dimerized Ge(100)-(2×1) with one terminal Ge-H bond per dimer atom, etch step (*Ge)GeF3 → *GeF + GeF2(g) (GeF2 leaving; once the site has reacted with 2 HF), 1.28 nm² cell / r2SCAN+rVV10 / Ge-F distance at the transition state (a bond that the reaction forms): 2.33 Å / scissile Ge–F bond length in the transition structure: 1.90 angstrom / TS bond distance of the Ge–Ge bond cleaved in the reaction: 2.75 angstrom